First-principles data

rhombohedral Cs₈I₃Br₅ [R3̄m, #166] was studied in r2SCAN+rVV10, where its average Cs Bader charge equals 0.83 e, its average I Bader charge equals -0.81 e and its average Br Bader charge equals -0.84 e. Within DFT-r2SCAN, orthorhombic BaSrGa₃ [Cmcm, #63] is found to have an average Ba Bader charge of 1.10 e, an average Sr Bader charge of 1.38 e and an average Ga Bader charge of -0.83 e. Within DFT-r2SCAN, monoclinic TaMo₃ [P2₁/m, #11] is found to have an average Ta Bader charge of 0.61 e and an average Mo Bader charge of -0.20 e. Within DFT-r2SCAN, monoclinic RaYbAgS₃ [C2/m, #12] is found to have an average Ag Bader charge of 0.44 e, an average Ra Bader charge of 1.50 e, an average Yb Bader charge of 1.83 e and an average S Bader charge of -1.26 e. Within DFT-r2SCAN, orthorhombic Lu₂TiO₅ [Cmcm, #63] is found to have an average Lu Bader charge of 2.19 e, an average Ti Bader charge of 2.35 e and an average O Bader charge of -1.35 e. Within DFT-r2SCAN, orthorhombic ScNi₃B₂ [Imma, #74] is found to have an average Sc Bader charge of 1.62 e, an average Ni Bader charge of -0.28 e and an average B Bader charge of -0.40 e. monoclinic Tl₃Pu₂VSe₆ [C2/m, #12] was studied in r2SCAN+rVV10, where its average Tl Bader charge equals 0.55 e, its average Pu Bader charge equals 1.72 e, its average V Bader charge equals 1.32 e and its average Se Bader charge equals -1.07 e. Ba2LaF7 [P21/c] was studied in DFT-r2SCAN, where its average Ba Bader charge equals 1.73 e, its average La Bader charge equals 2.36 e and its average F Bader charge equals -0.83 e. Within DFT-r2SCAN, orthorhombic NbW₂B₄ [Immm, #71] is found to have an average Nb Bader charge of 1.45 e, an average W Bader charge of 0.80 e and an average B Bader charge of -0.76 e. Within DFT-r2SCAN, orthorhombic V₃Rh [Cmcm, #63] is found to have an average V Bader charge of 0.53 e and an average Rh Bader charge of -1.60 e. Within DFT-r2SCAN, orthorhombic Y₃PdSn₂ [Pnma, #62] is found to have an average Y Bader charge of 1.59 e, an average Pd Bader charge of -1.43 e and an average Sn Bader charge of -1.67 e. Within DFT-r2SCAN, tetragonal Pd₁₄SnSb [P4/mmm, #123] is found to have an average Pd Bader charge of -0.12 e, an average Sn Bader charge of 0.92 e and an average Sb Bader charge of 0.73 e.